Compound; Space group; System; Theory; Remark; Result
HgZnSSe; R3m; -1.5% biaxial strain in the (0001) plane; PBE0; -; calculated smallest valence-to-conduction band gap at the same k-point 1.360 eV
VMnCoNi; Pmmm; -; SevenNet-0 (machine-learned potential); doubtful: it relaxed to a cell whose proportions differ from the given one's by over 8%; E_f -0.12 eV per atom
TiAlB4; P6/mmm; -3% biaxial strain in the (11-20) plane; MS2; -; near-Fermi-level density of states (DOS, window half-width ≈ 0.4 eV) 0.191 states/eV per atom
Ba2Y2O5; C2/m; -; MACE-MPA-0 (machine-learned potential); without LO-TO splitting; highest optical phonon frequency at Γ 483 cm⁻¹
SrHgS2O8; R-3; -; DD-r2SCANH; -; calculated smallest valence-to-conduction band gap at the same k-point 6.691 eV
Sn4Pb4SeSTe6; P-1; -; PET-MAD-S 1.6 (machine-learned potential); -; "G_Hill 21.21 GPa; Hill-averaged Young's modulus 54.30 GPa; Poisson's ratio (Hill) 0.280; longitudinal acoustic velocity (polycrystalline average) 3.138 km s⁻¹; S-wave velocity of the polycrystalline material 1.734 km s⁻¹; θ_D from the mean sound velocity 181.0 K"
TiPdGe; P-62m; +1.6% uniaxial strain along [0001]; optB88-vdW; -; calculated bandgap energy 0.00 eV
C5H4N2O3S2; P-1; at 1 GPa; PET-MAD-S 1.6+D3(BJ) (machine-learned potential); -; lowest zone-centre optic mode frequency (negative when imaginary) 69.13 cm⁻¹
Na2BeGeP2; P3m1; -; DFT (PBEsol); -; "elastic stiffness coefficient c33 65.16 GPa; elastic stiffness coefficient c44 9.36 GPa; Poisson's ratio (Hill) 0.270"
BaZrPb2O6; P4mm; -; MACE-MPA-0 (machine-learned potential); -; atomic volume 15.9 A^3/atom
Ga7As4Sb3; R3; -; DFT (r2SCAN); -; "harmonic mean of the directional hole effective masses 0.086 m₀; G_Hill 41.20 GPa; Hill-averaged Young's modulus 101.5 GPa; elastic stiffness coefficient c11 124.3 GPa; elastic stiffness coefficient c12 35.84 GPa"
In3GaNAs3; R3m; at 4 GPa; DFT (PBEsol); -; atomic volume 22.5 A^3/atom
C28H32CdO9; C2; at 3 GPa; r2SCAN+D3(BJ); -; conduction-band effective mass 2.59 m₀
C30H12O4; P-1; -; rVV10; -; harmonic mean of the directional hole effective masses 1.975 m₀
1T-NbSe2; -; -; GFN1-xTB (tight binding); -; "near-Fermi-level density of states (DOS, window half-width ≈ 0.2 eV) 1.212 states/eV per atom; mean Fermi velocity ⟨v_F⟩ 2.055 10⁵ m/s; G_Hill 28.85 GPa; Hill-averaged Young's modulus 76.31 GPa; elastic stiffness coefficient c11 98.59 GPa; elastic stiffness coefficient c12 33.79 GPa"
Au8In2Sb; C2/m; -; DFT (r2SCAN); doubtful; a-axis lattice constant 8.108 Å